With r²SCAN, we obtain for BaCrMoTe4 (P1) a density of 5.95 g/cm³, an energy above competing phases of 75 meV/atom, a cohesive energy of 3.69 eV/atom and a states at Fermi level of 0.22 per eV per atom.

With r²SCAN+rVV10, we obtain for Sr<sub>2</sub>Mg<sub>3</sub>HgBi<sub>4</sub> (C2/m) (remark: without spin-orbit coupling) a theoretical band gap of 0.09 eV.